Computed values

| formula | symmetry | system | theory | remark | result |
|---|---|---|---|---|---|
| amorphous InGaZnO₄ | - | O atom (bonded to 3 In and 2 Ga at 1.92 to 2.54 Å), quenched structure 2, no defects | r²SCAN with semicore states | such values missed their lab check; a learned potential made the glass; the sign means little, as η is near 1 | quadrupole coupling C_Q of ¹⁷O 2.48 MHz |
| gas-phase dissociative electron attachment e⁻ + Ta(NMe2)3 → Ta(NMe2)2⁻ + NMe2 | - | - | r²SCAN-D4//ωB97X-D3(BJ) | not checked against measurements | thermochemical threshold energy at 0 K 3.50 eV |
| GeH4 adsorbed on dried amorphous SiO2, with strained, exposed Si and 1.4 free OH per nm² | - | coverage 0.69 per nm², intact | r²SCAN+rVV10 | one small patch, and a learned potential made the glass; the surface is metastable, as it has a lower form | shortest nonbonded distance from adsorbate H to surface H 1.94 Å; largest change in Ge-H bond length on adsorption 0.013 Å |
| the gas-phase reaction Zn(OEt)2 → Zn(OEt) + OEt | - | - | ωB97M-V//PBE0-D3(BJ) | not checked against measurements | bond dissociation enthalpy at 298 K 343.8 kJ/mol; Gibbs energy of reaction at 298 K and 1 bar 287 kJ/mol; Gibbs energy of reaction at 500 K and 1 bar 246 kJ/mol; Gibbs energy of reaction at 700 K and 1 bar 205 kJ/mol |
| gas-phase reaction Ta(OMe)5 + H2O → Ta(OH)(OMe)4 + MeOH | - | - | r²SCAN-D4//PBE0-D3(BJ) | not checked against measurements; the saddle lies below the separated products; the reactants first form a complex; the barrier from the reactants' complex may be much higher | activation enthalpy at 298 K (one step, from separated reactants) -29.8 kJ/mol |
| polar orthorhombic HfO₂ | #29 | silicon-on-hafnium substitution, charge -1, spin 1/2, about C1 symmetry, nucleus: O with 3 Hf at 2.08 to 2.14 Å, 2.6 Å from the atom with the most spin | HSE06 | the electron may be partly the host's own | principal ¹⁷O hyperfine value (smallest in size) -44.3 MHz; principal ¹⁷O hyperfine value (middle in size) -44.3 MHz; principal ¹⁷O hyperfine value (largest in size) -59.5 MHz; core-polarization part of the isotropic ¹⁷O hyperfine coupling 3.25 MHz |
| a free-standing (011) film of 8 cation layers cut from monoclinic (P21/c) Hf0.5Zr0.5O2 | - | Hf and Zr in alternate planes, with 5 H2O taken up on each face per 38 Å² cell | one-shot HSE06 on r²SCAN+rVV10 orbitals and geometries | not checked against measurements; some molecules are loosely bound and turn easily; sensitive to the arrangement of H; the k-mesh can miss a band edge | ionisation energy (mean of both faces) 6.61 eV; electron affinity (mean of both faces) 0.99 eV; computed band gap (counting any surface states) 5.6 eV |
| L12 ScPt₃ | - | cell and coordinates from the r²SCAN meta-GGA | r²SCAN with spin–orbit coupling + Boltzmann transport with a constant mean free path | the same calculation in r2SCAN missed its lab check | apparent carrier density from the size of the mean Hall coefficient at 295 K 2.56 ×10²² cm⁻³; Hall mobility at 295 K per nm of mean free path 2.27 cm²/(V s) |
| Ti adatom on Ti(0001), ε_biax = −1.5% | - | - | RPBE | the same calculation in r2SCAN+rVV10 missed its lab check on metal adatoms | adsorption energy from the free atom (negative if bound) -4.199 eV |
| W_5 cluster on the clean AlN(101̄0) surface | - | lowest-energy structure found, unreacted with the surface | PBEsol | the same calculation in r2SCAN+rVV10 missed its lab check; a larger cell may hold a lower, longer shape | binding energy per atom against isolated adatoms (positive if bound) 2.49 eV; energy to detach one atom as an isolated adatom 3.76 eV; energy per atom relative to the bulk metal 2.69 eV; binding energy per atom against free atoms (positive if bound) 6.45 eV; energy to split into adsorbed clusters of 3 and 2 atoms 3.12 eV |
| CH₃CCH(a) → CH₃CC(a) + H(a) on the Ir(111) facet | - | - | RPBE//rev-vdW-DF2 | not checked against measurements | reaction energy (each species adsorbed separately) 0.51 eV |
| gas-phase ion-pair formation e⁻ + Zr(OEt)2 → Zr(OEt)⁺ + OEt⁻ + e⁻ | - | - | B2GP-PLYP-D3(BJ)//ωB97X-D3(BJ) | not checked against measurements; a ground state's spin is unsure | thermochemical threshold energy at 0 K 9.17 eV |
| gas-phase dissociative electron attachment e⁻ + ZrF2(NMe2) → ZrF(NMe2)⁻ + F | - | - | B2GP-PLYP-D3(BJ)//ωB97X-D3(BJ) | not checked against measurements | thermochemical threshold energy at 0 K 6.35 eV |
| a-CaMgSi₂O₆ | - | reaction Si-O + H2O → Si-OH + H-O of one molecule with one Si-O bond, single typical site, bond length 1.68 Å, target Si coordination: 4 O, leaving O coordination: 2 Si and 1 Ca, angles to the bond at O: 89°, 124° | transition-state theory on r²SCAN+rVV10 | not checked against measurements; a learned potential made the glass; other bonds change too; may be several orders of magnitude too high; the search is unsure in glasses with a metal; includes the molecule's move from another atom, where it may react more easily; no tunnelling or back reaction | log10 of the rate constant in s⁻¹ (once the molecule is beside the bond, 25 °C) -1.6 |
| bixbyite In₂O₃ | #206 | bromine-on-oxygen substitution, most favourable atomic arrangement for each defect charge | HSE06 | the supercell may bias an open shell's anisotropy; not checked against measurements | lowest principal value of the elastic dipole (positive if it expands the crystal) (charge +2, Fermi level at the valence band top) 14.4 eV; middle principal value of the elastic dipole (positive if it expands the crystal) (charge +2, Fermi level at the valence band top) 17.2 eV; highest principal value of the elastic dipole (positive if it expands the crystal) (charge +2, Fermi level at the valence band top) 25.3 eV |
| Rh | Fm-3m | Co on Rh's site at the intrinsic stacking fault on (111) | r2SCAN | this method missed its lab check; this method probably overstates the magnetism | change in the fault energy per 1% of sites (estimated for a dilute random solution) -8.8 mJ/m² |
| gas-phase reaction Pt(CH3)2(CO)2 → Pt(CH3)2(CO) + CO | - | - | r²SCAN+rVV10//PBE0-D3(BJ) | not checked against measurements | reaction enthalpy at 298 K 156.4 kJ/mol |
| gas-phase reaction Al(CH3)2F → Al(CH3)2 + F | - | - | optB88-vdW//PBE0-D3(BJ) | not checked against measurements | reaction enthalpy at 298 K 672.6 kJ/mol |
| gas-phase reaction SiMe3(NC4H8) + H2O → SiMe2(NC4H8)(OH) + CH4 | - | NC4H8: pyrrolidino | transition-state theory on PBE0-D3(BJ) | not checked against measurements; the barrier from the reactants' complex may be much higher | log10 of the rate per molecule in s⁻¹ under 100 Pa of the co-reactant (200 °C) -17.9; log10 of the rate per molecule in s⁻¹ under 100 Pa of the co-reactant (300 °C) -14.4; log10 of the rate per molecule in s⁻¹ under 100 Pa of the co-reactant (400 °C) -12.0 |
| CHCCHCCH(a) → CHCCHCC(a) + H(a) on the Ru(0001) facet | - | - | rev-vdW-DF2 | this method missed its lab check | activation barrier from the adsorbed reactant 0.85 eV |
| amorphous TiO₂ surface with an OH density of 4.1 nm⁻² | - | reaction Ru(chd)(CO)3 → Ru(chd)(CO)2* + CO (Ru(chd)(CO)3 = tricarbonyl(1,3-cyclohexadiene)ruthenium), 1.46 nm² surface unit cell | rev-vdW-DF2//r²SCAN+rVV10 | not checked against measurements; one patch of a glass that a learned potential made | reaction energy (from the separated reactants to the adsorbed products) 0.52 eV; reaction energy (from the separated reactants to the separated products) 0.73 eV; desorption energy of the gaseous product 0.20 eV |
| theta-Al2O3 | C2/m | vacancy of Al next to a vacancy of O, charge +2, spin 3/2, on the Al site with 4 O at a mean 1.77 Å and the O site with 3 Al at a mean 1.83 Å, about Cs symmetry, nucleus: O with 3 Al at 1.80 to 1.94 Å, 2.98 Å from the atom with the most spin, mean of 2 alike | r²SCAN on HSE06 geometries | the ground state is unsure | quadrupole coupling eQVzz/h of ¹⁷O -6.20 MHz; net spin on the atom (in its Voronoi cell) 0.462 electrons |
| Si(100)-(2×1), with one H on each dimer atom | - | reaction Si-H* + SiH4 → Si-SiH3* + H2, 1.18 nm² cell, gas at 10 Pa | transition-state theory on r²SCAN+rVV10 | this method missed its lab check on sticking probabilities; with estimated vibrations | log10 of the prefactor of the reaction from the adsorbed state in s⁻¹ (250 °C) 11.7; log10 of the rate constant of the reaction from the adsorbed state in s⁻¹ (250 °C) -11.4 |
| gaseous ZrCl3(NEtMe) | - | name: trichloro(ethylmethylamido)zirconium | ωB97M-V without VV10//ωB97X-D3(BJ) | not checked against measurements | mean static electronic polarizability 19.3 Å³ |